At the r2SCAN level, Hf5Fe2Cu (P63/mmc) shows a density of 12.07 g/cm³, an energy above competing phases of 309 meV/atom, a cohesive energy of 5.47 eV/atom and a states at Fermi level of 0.87 per eV per atom. At the r²SCAN+rVV10 level, LaGa2P3 (Imm2, No. 44) shows a density of 4.56 g/cm³, an energy above competing phases of 167 meV/atom and a cohesive energy of 4.27 eV/atom. According to r2SCAN, Gd2RuO5 (C2/m, No. 12) has a density of 7.52 g/cm³, an energy above competing phases of 28 meV/atom and a cohesive energy of 6.37 eV/atom. According to r²SCAN+U, CaPbMn2O6 (Pmc21, No. 26) has a density of 6.81 g/cm³, an energy above competing phases of 93 meV/atom and a states at Fermi level of 0.20 per eV per atom. According to r²SCAN+U, V7WO16 (Cm, No. 8) has a density of 5.42 g/cm³ and an energy above competing phases of 1 meV/atom. At the r2SCAN level, ScW2Ge (P-1, No. 2) shows a density of 11.49 g/cm³, an energy above competing phases of 80 meV/atom, a cohesive energy of 6.33 eV/atom and a states at Fermi level of 0.42 per eV per atom. According to r2SCAN, Cr2S3 (R-3c) has a density of 3.89 g/cm³, an energy above competing phases of 7 meV/atom and a cohesive energy of 4.20 eV/atom. In the lab, Cr2S3 (phase not stated) shows a density of 3.8 g/cm³ and a cohesive energy of 4.05 eV per atom (heats of formation). According to r²SCAN+rVV10, Zr2WSe7 (P21/m) has a density of 6.37 g/cm³, an energy above competing phases of 98 meV/atom, a cohesive energy of 4.98 eV/atom and a states at Fermi level of 0.19 per eV per atom.